Q: What does rev-vdW-DF2 give for trigonal Y2AuAlTe5 [P3m1]?
A: The electronic density of states near the Fermi level (within about 0.2 eV) is 0.238 states/eV per atom.

Task: estimate the DFT (LDA) result for rock-salt HfC [Fm-3m].
Answer: bulk modulus B0 269 GPa
In the lab, it shows a bulk modulus of 241 GPa (298 K).